[r²SCAN] asymmetric (-5 -3 4)/(-3 2 1) boundary between θ-CuAl2 grains misoriented by 31° with oxygen in interstitial boundary sites, site 46 of 88, sorted from most to least stable with an ML potential, 0.91 solute atoms nm⁻² (remark: not checked against measurements): segregation energy from its most stable site in bulk CuAl2 (negative if bound) = 1.04 eV